Crystal  System  Functional  Remark  ε_∞ (mean)
Sc- and Cl-doped o-Hf₀.₅Zr₀.₅O₂ (Pca2₁), Sc on 6.25% of cation sites and Cl on 3.12% of anion sites  stress-free, Hf₁₅Zr₁₅Sc₂O₆₂Cl₂ SQS supercell, one configuration  LDA  not checked against measurements  5.38
non-centrosymmetric orthorhombic Pca21 HfO₂ with S on 1.56% of the anion positions  Hf₃₂O₆₃S supercell, cell shape and volume relaxed to zero stress  GGA-PBEsol  not checked against measurements  5.25
monoclinic (P21/c) Hf0.25Zr0.75O2 with Y on 6.25% of the cation sites and compensating vacancies on 1.56% of the O sites  stress-free, one quasi-random Zr23Hf7Y2O63 cell  HSE  not checked against measurements  4.37
scandium and vanadium co-doped tetragonal-phase HfO₂ (P42/nmc), at 9.38% and 9.38% of cation sites, respectively  stress-free, Hf₂₆Sc₃V₃O₆₄ SQS supercell, one configuration  GGA-PBEsol  not checked against measurements; the tetragonal cell is distorted, and is tetragonal only on average; the cell is held, and may deform if free  5.41
lanthanum and tungsten co-doped tetragonal-phase ZrO₂ (P42/nmc), at 12.5% and 6.25% of cation sites, respectively  stress-free, Zr₂₆La₄W₂O₆₄ SQS supercell, one configuration  r2SCAN+rVV10  not checked against measurements; the tetragonal cell is distorted, and is tetragonal only on average; the cell is held, and may deform if free  5.07
Eu-doped m-HfO₂ (P21/c), 18.8 cat% Eu, with 4.69% compensating O vacancies  stress-free, Hf₂₆Eu₆O₆₁ SQS supercell, one configuration  r²SCAN  not checked against measurements  4.41
monoclinic P21/c HfO₂ co-doped with La (12.5%) and Mo (6.25%) on the cation sublattice  stress-free, Hf₂₆La₄Mo₂O₆₄ SQS supercell, one configuration  HSE  not checked against measurements; the monoclinic phase is strongly distorted  4.34
monoclinic P21/c HfO₂ co-doped with Al (6.25%) and W (3.12%) on the cation sublattice  stress-free, Hf₂₉Al₂WO₆₄ SQS supercell, one configuration  r²SCAN  not checked against measurements  4.55